| Compound | System | Method | Remark | Result |
|---|---|---|---|---|
| Ti diffusion along the coincidence interface of Ru(0001) with Ta-terminated WC-type TaN(0001) | matched at 16:13 surface cells, rotated by 13.9°, TaN strained by 2.2% and 2.2% | RPBE | the same calculation in r2SCAN missed its lab check; an idealized interface | substitutional titanium energy relative to the most stable titanium state there 0.00 eV; relative energy of the substitutional Ti–vacancy pair on Ru sites, referenced to the most stable Ti state there 1.31 eV |
| diffusion of Ti along the (20-21)[1-210] symmetric tilt GB in hcp Ru | - | DFT (PBEsol) | the same calculation in r2SCAN missed its lab check | substitutional titanium energy relative to the most stable titanium state there 0.00 eV; relative energy of the substitutional Ti–vacancy pair on Ru sites, referenced to the most stable Ti state there 1.41 eV |
| migration of Ti along a Σ3 [1-10](111) symmetric tilt grain boundary in fcc-Rh | - | DFT (r2SCAN) | this method missed its lab check | substitutional titanium energy relative to the most stable titanium state there 0.00 eV; relative energy of the substitutional Ti–vacancy pair on Rh sites, referenced to the most stable Ti state there 1.49 eV |